Simulation summary

Compound, Theory, Remark, Electronic reaction energy [eV], Reaction free energy with each gas at 1 bar (200 °C) [eV], Reaction free energy with each gas at 1 bar (300 °C) [eV], Reaction free energy with each gas at 1 bar (400 °C) [eV]
reaction 2 MoOF4(g) + 3 HCHO(g) → Mo(s) + MoO2F2(g) + 3 CO(g) + 6 HF(g), r²SCAN+rVV10//rev-vdW-DF2, "this method missed its lab check, putting depositions too far uphill", 3.64, 0.17, -0.52, -1.21